{"formula": "C2NbTa", "sg": "P-1, no. 2", "case": "neutral Nb-site vacancy (site 1 of 2), 32-atom supercell, elemental reference states", "xc": "PET-MAD-S 1.6 (machine-learned potential)", "E_form [eV]": 4.09}
{"formula": "As3In4N", "sg": "Amm2, no. 38", "case": "neutral In-site vacancy (next to 2 N), 32-atom supercell, elemental reference states", "xc": "hybrid DFT (HSE06)", "remark": "doubtful: it includes the strain energy of another functional's geometry", "E_form [eV]": 3.04}
{"formula": "GeNbSc", "sg": "I4/mmm, no. 139", "case": "neutral Sc-site vacancy, 30-atom supercell, elemental reference states", "xc": "BEEF-vdW", "remark": "doubtful: it includes the strain energy of another functional's geometry", "E_form [eV]": 3.09}
{"formula": "Bi2SSb2Te5", "sg": "Cm, no. 8", "case": "neutral S on the Sb site (site 2 of 2), 30-atom supercell, elemental reference states", "xc": "HSE06+D3(BJ)", "remark": "doubtful: it includes the strain energy of another functional's geometry", "E_form [eV]": 1.87}
{"formula": "InSb3SeTe5", "sg": "R3m, no. 160", "case": "neutral Te-site vacancy (site 4 of 5), 40-atom supercell, elemental reference states", "xc": "rev-vdW-DF2", "remark": "doubtful: it includes the strain energy of another functional's geometry", "E_form [eV]": 1.24}
{"formula": "C6Cs2FeMgN6", "sg": "Fm-3m, no. 225", "case": "neutral C-site vacancy, 32-atom supercell, elemental reference states", "xc": "DFT-PBEsol", "E_form [eV]": 3.32}
{"formula": "BiLa2O2", "sg": "I4/mmm, no. 139", "case": "neutral Bi-site vacancy, 25-atom supercell, elemental reference states", "xc": "WC", "remark": "doubtful: it includes the strain energy of another functional's geometry", "E_form [eV]": 1.63}
{"formula": "AlB2-type B2Nb", "sg": "P6/mmm, no. 191", "case": "neutral interstitial H, Nb-rich case, periodic cell with 24 atoms", "xc": "DFT-PBEsol", "E_form [eV]": 2.09}